Computed values

SnNa2Cl6 [Fm-3m, no. 225]
functional: DFT-r2SCAN
electron effective mass m*: 0.45 m₀

C13H16Ru [P-1], at 6 GPa
functional: r2SCAN+D3(BJ)-ATM
calculated energy gap: 3.33 eV

epsilon-Bi2O3
functional: CAM-B3LYP
calculated Eg^dir: 6.087 eV
measured: Bi2O3 (β, tetragonal, P-421c): band gap 2.58 eV

Ca4SbSe2Cl [I4/mmm]
functional: DFT-r2SCAN
remark: doubtful
electron effective mass m*: 0.42 m₀